Calculations on Gd on Ti's site in anatase TiO2 (I41/amd) with r2SCAN meta-GGA yield a Bader charge on Gd for defect charge state q = +2 of 2.21 e and a Bader charge on Gd for defect charge state q = +1 of 2.22 e.